DFT results

Within DFT-HSE06, a neutral B interstitial in Pd3Sb2S2 [I213] (28-atom cell, from the pure elements) (remark: doubtful: it includes the strain energy of another functional's geometry) is found to have an E_f of 1.8 eV. A neutral Te interstitial in Cd3Hg2ZnTe6 [Pm] (24-atom cell, from the pure elements) was studied in optB88-vdW (remark: doubtful: it includes the strain energy of another functional's geometry), where its E_f equals 1.5 eV. A neutral N vacancy (site 1 of 2) in Ga5N2PAs2 [Cm] (30-atom cell, from the pure elements) was studied in BLYP (remark: doubtful: it includes the strain energy of another functional's geometry), where its E_f equals 0.7 eV. Within DFT-r2SCAN, a neutral H interstitial in Ga4P3As [Cc] (32-atom cell, from the pure elements) is found to have an E_f of 2.1 eV. A neutral titanium-on-tantalum antisite (TiTa) in Sr2TiTaO6 [Fm-3m, cubic] (40-atom cell, from the pure elements) was studied in DFT-r2SCAN, where its E_f equals -1.4 eV. Within r²SCAN+D3(BJ)-ATM, a neutral vacancy on the vanadium sublattice (v(V)) (next to 5 C and 1 N) in Ti4V2C3N3 [P4mm, tetragonal] (48-atom cell, from the pure elements) is found to have an E_f of 5.1 eV. Neutral argon at an interstitial site (Ar(i)) in BaH2O7Br2 [C2/c, monoclinic] (24-atom cell, from the pure elements) was studied in r²SCAN+D3(BJ), where its E_f equals 1.0 eV. A neutral native yttrium interstitial (Y(i)) in Y2Cu2Ga [C2/m, monoclinic] (35-atom cell, from the pure elements) was studied in DFT-PBEsol, where its E_f equals 2.9 eV. Within DFT-HSE06, a neutral platinum-on-ruthenium antisite (PtRu) in TaRuPt2 [P4/mmm, tetragonal] (32-atom cell, from the pure elements) (remark: doubtful: it includes the strain energy of another functional's geometry) is found to have an E_f of -0.4 eV. Within DFT-r2SCAN, neutral lithium at an interstitial site (Li(i)) in YUO4 [I4_1/amd, tetragonal] (24-atom cell, from the pure elements) (remark: doubtful: it includes the strain energy of another functional's geometry) is found to have an E_f of -0.3 eV. A neutral zirconium-on-palladium antisite (ZrPd) (site 2 of 2) in ZrPd3 [I4/mmm, tetragonal] (32-atom cell, Zr-rich) was studied in MS0 (remark: doubtful: it includes the strain energy of another functional's geometry), where its E_f equals -0.6 eV. Within DFT-r2SCAN, neutral copper at an interstitial site (Cu(i)) in InCr4CoSe8 [F-43m, cubic] (28-atom cell, from the pure elements) (remark: doubtful: it includes the strain energy of another functional's geometry) is found to have an E_f of 1.4 eV.